{"compound": "defect-free Hf-O bonding site near the interface of an a-HfO2 film on a-SiO2 (model 2)", "system": "0.9 Å into the amorphous HfO2 from interface 1, total charge 0, reaction: among the atoms of Hf-O + H2, a step that breaks Hf-O and H-H and forms Hf-O, Hf-H, Hf-O and O-H", "method": "r²SCAN+rVV10", "remark": "one path at one site in one model; may include a change elsewhere in the stack; the end differs between HSE06 and r2SCAN; not checked against measurements", "energy of the final state with respect to the neutral site plus free H2 [eV]": 1.58}